DFT results

r2SCAN shifted to the HSE06 gap run on ordered Ba₁.₅Sr₀.₅ReN₃ [P3̄m1, No. 164] finished: lowest photon energy with direct absorption coefficient α_dir ≥ 1 μm⁻¹ = 3.42 eV, calculated optical absorption onset relative to E_g = 0.34 eV, lowest photon energy with direct absorption coefficient α_dir ≥ 10 μm⁻¹ = 4.24 eV, coefficient of direct absorption for 589 nm light = 0.00 per μm, ideal solar cell efficiency for a 0.5 μm thick absorber with direct absorption only = 2.2 %
r2SCAN+U run on nickel vanadium oxide (NiV₂O₆) [C2/m, No. 12] finished: a-axis hole mass m_h,a = 1.6 m_0, hole effective mass along [010] = 7.2 m_0, out-of-plane hole effective mass (⊥ ab) = 19 m_0